Computed values

HISS+SOC predicts that Li₂NaTa₃O₉ (#164) has an average volume per atom of 12.1 Å³ per atom.